Computed values

Formula	Symmetry	System	Method	Remark	Result
RuH2(PF3) adsorbed on Al-terminated RuAl(100)	-	-	rev-vdW-DF2	-	d_min(Ru–Al), adsorbate Ru to surface Al 2.44 Å; shortest bond between an Ru atom of the adsorbate and an Ru atom of the surface 3.02 Å; d_min(H–Al), adsorbate H to surface Al 1.78 Å; r(Ru–P) within the adsorbate 2.18 Å; r(F–P) within the adsorbate 1.59 Å; r(Ru–H) within the adsorbate 1.73 Å
amorphous SiO₂ with 4.1 OH/nm²	-	reaction O-H* + Hf(MeCp)2Me(OMe) → O-Hf(MeCp)2(OMe)* + CH4 (Hf(MeCp)2Me(OMe) = methoxo(methyl)bis(methylcyclopentadienyl)hafnium) at a full inhibitor layer of acetic acid (bound by AcOH + OH* → C2H3O2* + H2O; 3.4 per nm²), less one molecule per cell,, surface cell area 1.45 nm², p = 10 Pa	transition-state theory on r²SCAN+rVV10	not checked against measurements; one patch of a glass that a learned potential made; the slab has a lower form; with estimated vibrations	Arrhenius activation energy for reaction from the adsorbed state (250 °C) 1.03 eV; lg(A/s⁻¹) for the forward reaction of the adsorbed reactant, T = 250 °C 13.0; log10[k(250 °C)/s⁻¹] for the adsorbed precursor state reacting 3.0; log10 of the reverse rate constant in s⁻¹ at 250 °C -7.2; log10 of the reaction probability per surface collision at 250 °C -6.5
gaseous GaH3(PH3)	-	name: trihydrido(phosphine)gallium	binary-encounter-Bethe (BEB) theory on Hartree-Fock orbitals with an ωB97M-V threshold	not checked against measurements	maximum total electron ionization cross section σ_max 9.11 Å²; electron kinetic energy at the ionisation cross-section peak (E_peak) 64 eV
the reactant complex of the gas-phase reaction MoOF4 + SiH3OH → Mo(OSiH3)(OH)F4	-	singlet; second reactant: a molecular model of a lone silanol, in its smallest model; surface modeled: silica	ωB97X-D3(BJ)	-	entropy minus the summed entropies of the isolated reactants, all at 1 bar and 298 K -146.0 J/(mol K); Hirshfeld fragment charge (first reactant) -0.13 e
4H-carborundum	-	missing C atom next to Si-site As, at h-C and h-Si lattice sites, total magnetization 0 μB for q = +1 and 1 μB for q = 0	HISS	-	configuration coordinate displacement ΔQ for the +1/0 transition 1.98 amu^½ Å; maximum ionic displacement between the +1 and 0 charge states 0.22 Å
aluminum(III) oxide (Al₂O₃)	R3̄c, rhombohedral	corundum structure, (0001)[1̄100] shear, all other stress components relaxed	r2SCAN meta-GGA	past the first instability in r2SCAN	d_min(Al–O) at peak stress (neighbor pairs of the unstrained lattice) 1.78 Å; maximum Al–O bond length at peak stress (bonds as defined in the unstrained crystal) 2.38 Å
gas-phase reaction AlMeCl2 + NH3 → AlCl2(NH2) + CH4	-	-	PBE0-D3(BJ)	not checked against measurements	ΔH(298 K) of reaction -82.5 kJ mol⁻¹; molar reaction entropy Δ_rS_m at 298 K and 1 bar -17 J/(mol K)
TiN (100), bare	-	MoF6 adsorbed on a full inhibitor layer of 3-hexyne (bound by hexyne → C6H9* + ½ H2; 2.8 per nm²), simulation cell cross-section 1.78 nm²	transition-state theory on rev-vdW-DF2//r²SCAN+rVV10	not checked against measurements; its electronic state is in doubt; with estimated vibrations	Arrhenius activation energy for molecular desorption (400 °C) 2.63 eV; lg(k_des/s⁻¹), molecular desorption, T = 250 °C -8.6; lg(k_des/s⁻¹), molecular desorption, T = 400 °C -2.9; lg(k_des/s⁻¹), molecular desorption, T = 550 °C 0.7
an isolated pair of neutral Be and La atoms	-	lowest electronic state found, relative to the separate atoms	scalar-relativistic r²SCAN	not checked against measurements	V(r = 0.125 Å) 10279.9 eV; V(r = 0.15 Å) 7497.3 eV; V(r = 0.2 Å) 4363.7 eV; V(r = 0.25 Å) 2714.8 eV; V(r = 0.3 Å) 1789.1 eV; V(r = 0.35 Å) 1243.8 eV
bare W(110)	-	bis(ethylbenzene)molybdenum adsorbed on a full inhibitor layer of butanal (bound by butanal → C4H7O* + ½ H2; 4.0 per nm²), 1.48 nm² cell	r²SCAN+rVV10	not checked against measurements	molecular adsorption energy (negative if bound) -0.81 eV
the reaction SiH3N(CH3)2* → SiH2N(CH3)2* + H* on Si-terminated tetragonal MoSi2(112)	-	-	RPBE//rev-vdW-DF2	the saddle has no imaginary mode on a rigid slab	transition-state energy relative to the adsorbed reactant 0.45 eV; transition-state energy referenced to the vapour-phase reactant 0.22 eV
CHCCHC/Ru(101̄5)	-	-	optB88-vdW//rev-vdW-DF2	the same calculation in rev-vdW-DF2 missed its lab check	energy of formation from CH₄(g) and H₂(g) 3.79 eV
amorphous InGaZnO₄ with 6.9 OH groups/nm²	-	surface O atom (bonded to H and Ga, and to In of the adsorbate; 0.8 Å above the adsorbate-free surface's top heavy atom) beside intact adsorbed InCp, adsorption density 0.86 nm⁻²	r²SCAN on r²SCAN+rVV10 geometries	one small patch, and a learned potential made the glass; the surface is metastable, as it has a lower form; partly dissociated, with a bond stretched by over 18%	O Bader charge (ground state) -1.31 e; Bader charge on O in the core-hole state, including the charge of the hole -0.82 e
a-In–Ga–Zn–O with cation ratio In:Ga:Zn = 1:2:1	-	Ga atom (bonded to 4 O; to 5 O without the defect; 2.27 Å from the defect) at an O vacancy (charge +2; the missing O was bonded to 2 Ga and 1 Zn; nearest metals Zn at 2.2 Å, Ga at 2.3 Å, Ga at 2.3 Å, Ga at 3.0 Å and Ga at 3.2 Å)	HSE06 on r²SCAN geometries	such values missed their lab check; a learned potential made the glass	C_Q(⁷¹Ga) 22.1 MHz
Mg/Ta co-substituted wurtzite AlN with cation-site fractions of 8.33% Mg and 4.17% Ta	-	no applied stress, one quasirandom Al₄₂Mg₄Ta₂N₄₈ supercell, single-domain homogeneous reversal by way of the h-BN-type structure	r²SCAN+rVV10	not checked against measurements	ΔEsw (switching barrier) 174.4 meV per formula unit; energy offset of the reversed-polarization state from the starting state, without dopant migration 3.5 meV per formula unit; Psp (half the switching charge along c) 130.1 μC cm⁻²
β-Si₃N₄(101̄0) with mixed NH₂ (4.5 per nm²) and NH (4.5 per nm²) termination	-	reaction NH2* + H2S → SH* + NH3 (surface group's replacement), periodic surface cell, 1.32 nm²	HSE06-D3(BJ)//r²SCAN+rVV10	not checked against measurements	activation energy from an intermediate 0.99 eV; ETS relative to separated reactants 0.40 eV; reverse activation energy from the adsorbed products 0.74 eV; Ea,overall incl. desorption (largest energy increase from any state to a later one) 0.99 eV